First-principles data

The (011̄1) face of trigonal AlNb₃Ti₂ (#164) was studied in r2SCAN meta-GGA, where its work function equals 3.75 eV.
Within DFT (PBEsol), orthorhombic Ir₂KO₆Pt (#65) is found to have a density of 9.98 g/cm³, an energy above competing phases of 16 meV/atom and a states at Fermi level of 0.38 per eV per atom.
Experimentally, Ge3N4 (P63/m) has a bulk modulus of 218 GPa (β). Within r²SCAN, Reuss's bound at 300 K, beta-Ge₃N₄ is found to have a Reuss bulk modulus at 300 K by r2SCAN of 194.2 GPa.
DyMnNi4 (F-43m) (u: 7.6, j: 1.3, double counting: fixed, bands: r2scan, kelvin: 600) was studied in r²SCAN+DMFT at 600 K with U = 7.6 eV, J = 1.3 eV and a fixed double counting (remark: with mostly assumed scattering), where its paramagnet's power factor at 600 K by DMFT equals 1.5 μW/(cm K²) and its paramagnet's electronic thermal conductivity at 600 K by DMFT equals 19.0 W/(m K).
tetragonal AlO₆Rh₂ (#136) was studied in r2SCAN meta-GGA, where its magnetic moment equals 0.00 μB per atom.
Within r²SCAN+rVV10, Al2VS4 (R-3m) is found to have a formation energy of -1.26 eV per atom.
tetragonal Cu₃La₂Si₅ (#99) was studied in DFT (PBEsol), where its shear modulus equals 64 GPa and its Young's modulus equals 161 GPa.
orthorhombic CGa₃GeN₃ (#31) (temperature: 300) was studied in r2SCAN meta-GGA, where its lattice thermal conductivity along c at 300 K by the Boltzmann equation in r2SCAN equals 131.29 W/(m K).
monoclinic As₄Nb₂O₂₀WZr (#6) was studied in HSE06 with spin-orbit coupling where it matters, at 300 K, where its density-of-states mass of the holes in HSE06 equals 3.87 mₑ.
tetragonal scheelite BiO₄V (#88) was studied in Meep, on r²SCAN+U with the gap of HSE06, where its wire-grid extinction ratio at 248 nm equals 29.4 dB and its wire-grid transmittance at 248 nm equals 43 %.
Within r²SCAN+rVV10, monoclinic BaInLaSe₄ (#4) is found to have a formation energy of -1.76 eV per atom.
Pb2Mn3Se3Br4 (C2/m) was studied in r²SCAN+U+rVV10, where its bulk modulus equals 40 GPa.
Within r²SCAN, for one domain at 0 K, rhombohedral AlHO₂ (#160) is found to have a size of the longitudinal piezoelectric coefficient d along c of 15.0 pC/N.
Within r2SCAN meta-GGA, Ta3AuAl2C (Fd-3m) is found to have a shear modulus of 124 GPa and a Young's modulus of 310 GPa.
Within Boltzmann equation in r²SCAN+rVV10, ZnSb2 (P21/c) (temperature: 300) is found to have a mean lattice thermal conductivity at 300 K by the Boltzmann equation in r2SCAN of 6.63 W/(m K), a lattice thermal conductivity in its worst direction at 300 K by the Boltzmann equation in r2SCAN of 5.50 W/(m K), a ratio of the best direction's lattice thermal conductivity to the worst's at 300 K by the Boltzmann equation in r2SCAN of 1.59, a mean width of the phonons, as a share of their frequency, at 300 K by the Boltzmann equation in r2SCAN of 1.00 % and a share of the lattice thermal conductivity that is tunnelling between modes at 300 K by the Boltzmann equation in r2SCAN of 2.00 %.
rhombohedral B₂GeNiO₆ (#148) (temperature: 300) was studied in Boltzmann equation in r²SCAN+U (remark: without scattering by spins), where its mean lattice thermal conductivity in r2SCAN+U at 300 K equals 21.4 W/(m K), its lattice thermal conductivity in its worst direction at 300 K by the Boltzmann equation in r2SCAN+U equals 17.12 W/(m K) and its ratio of the best direction's lattice thermal conductivity to the worst's at 300 K by the Boltzmann equation in r2SCAN+U equals 1.38.
Within r²SCAN+rVV10, Al2HfS4 (P3m1) is found to have a shear modulus of 21 GPa and a Young's modulus of 53 GPa.
tetragonal B₂TaW (#109) was studied in r²SCAN, with independent particles, where its film's extinction coefficient k at 193 nm equals 2.38, its film's refractive index n at 193 nm equals 2.14 and its thickness for an optical density of 3 at 193 nm equals 44 nm.
Within perturbation theory (r²SCAN), monoclinic As₃Be₂PSi₂ (#5) is found to have an electronic permittivity, as AMSET was given it of 9.4.
In the lab, SiS2 (orthorhombic, Ibam) shows a density of 2.02 g/cm³. Within HSE06 hybrid DFT, SiS2 (I4122) is found to have a calculated least direct gap of 4.07 eV, a density of 1.95 g/cm³ and an energy above competing phases of 39 meV/atom.
ScC (C2/c) was studied in DFT (PBEsol), where its logarithmic mean energy of the phonons that couple equals 31.1 meV, its London penetration depth without defects equals 116 nm, its coherence length without defects equals 56 nm, its spread of the superconducting gap over the Fermi surface equals 22 % and its product of λ and the phonons' mean square energy equals 945 meV².
Within r2SCAN meta-GGA, hexagonal Al₂B₆Sc (#191) is found to have a shear modulus of 109 GPa and a Young's modulus of 277 GPa.
Within HSE06 hybrid DFT, zinc blende AsGa (#216) (carriers: electrons, level: amset-hse06, length: 16, thickness: 5, oxide: 1, gates: 2, supply: 0.7, off: -8) is found to have a subthreshold swing of the n-type transistor of 67 mV per decade, a drain-induced barrier lowering of the n-type transistor of 45 mV/V, a mobility of electrons along the channel of 5850 cm²/(V s) and a rate at which polar phonons scatter the channel's electrons of 3.7 per ps.
Within r²SCAN+rVV10, W2IrB2 (Immm) is found to have a bulk modulus of 362 GPa.
Within r2SCAN meta-GGA, hexagonal HSY (#187) is found to have a magnetic moment of 0.00 μB per atom.
Within r2SCAN meta-GGA, CaLaY2 (R-3m) is found to have a bulk modulus of 29 GPa.
triclinic As₂CdMgP₂Si₂ (#1) (carriers: holes) was studied in PBEsol, with the gap widened to HSE06's, where its electronic permittivity with the gap widened to HSE06's equals 9.4 and its static permittivity with the gap widened to HSE06's equals 11.8.
Within DFT (PBEsol), the (001) face of monoclinic N₅Zr₄ (#12) is found to have a surface energy of 1.39 J/m².
Within r2SCAN meta-GGA, the (101̄4) face of rhombohedral MgS₂Sc (#166) is found to have a surface energy of 0.56 J/m².
Within r2SCAN meta-GGA, Mg3Ga2Al2B8 (P-3m1) is found to have a volume of 10.7 Å³ per atom.
tetragonal LaPSe₄ (#142) was studied in HSE06 hybrid DFT, where its calculated band gap equals 2.55 eV.
Within r2SCAN meta-GGA, Y2Au3Al5 (Cmc21) is found to have a bulk modulus of 106 GPa.